First-principles data

Al (Fm-3m), Cu migration by the vacancy mechanism, on Al's site, paired with a vacancy of Al
functional: r2SCAN
μ(Cu) at the transition state: 0 μB
relaxation volume at the saddle point: -5.2 Å3
minimum Cu-Al distance at the transition state: 2.47 Å